DFT results

SnBe₂GeAs₄ in I4̄ / DFT (PBEsol) (remark: without LO-TO splitting) / maximum zone-center phonon frequency (no LO-TO splitting): 556 cm-1
LaCu2Al in P63/mmc / HSE06 hybrid DFT (remark: without LO-TO splitting) / maximum zone-center phonon frequency (no LO-TO splitting): 301 cm-1
L12 titanium trialuminide, +3% [110]/[001] shear strain / HSE06 hybrid DFT (remark: without LO-TO splitting) / maximum zone-center phonon frequency (no LO-TO splitting): 363 cm-1
AlGaBAs₃ in Imm2 / DFT (PBEsol) (remark: without LO-TO splitting) / maximum zone-center phonon frequency (no LO-TO splitting): 582 cm-1